compound & space group & theory & remark & ΔE$_f$ [eV atom⁻¹] \\
\hline
orthorhombic Ti$_3$W & Cmcm, No. 63 & vdW-DF-cx & doubtful: it includes the strain energy of another functional's geometry & 0.05 \\
orthorhombic VMo$_3$ & Immm, No. 71 & DFT (PBEsol) & - & -0.10 \\
orthorhombic La$_3$Ga$_4$ & Immm, No. 71 & r2SCAN meta-GGA & - & -0.75 \\
Hg4S3Se & Pmn21 & PET-OMat-S (machine-learned potential) & - & -0.14 \\
tetragonal Sc$_5$PdNi$_4$ & P4/mmm, No. 123 & HSE06 hybrid DFT & doubtful: it includes the strain energy of another functional's geometry & -0.60 \\
hexagonal TaMoN$_2$ & P$\bar{6}$m2, No. 187 & PET-OMAD-S (machine-learned potential) & - & -0.86 \\
orthorhombic In$_5$P$_3$S$_3$ & Pmm2, No. 25 & HSE06 hybrid DFT & - & -0.46 \\
monoclinic Au$_2$Ag$_3$Zn$_6$ & C2/m, No. 12 & HSE06 hybrid DFT & doubtful: it includes the strain energy of another functional's geometry & -0.04 \\
orthorhombic MnNb$_2$Ge & Ama2, No. 40 & DFT-LDA & - & -0.25 \\
orthorhombic ordered Ti$_4$Al$_{2.5}$Ga$_{0.5}$ & Immm, No. 71 & DFT (PBEsol) & - & -0.39 \\
monoclinic Cu$_2$HgSiSeTe$_3$ & Cm, No. 8 & OFR2 & doubtful: it includes the strain energy of another functional's geometry & -0.16 \\
tetragonal AuIn$_8$ & I4/mmm, No. 139 & HSE06 hybrid DFT & doubtful: it includes the strain energy of another functional's geometry & -0.01 \\